{"formula": "CsBaI₃", "sg": "Pnma", "xc": "r²SCAN+rVV10", "formation energy from the elements [eV/atom]": -1.97}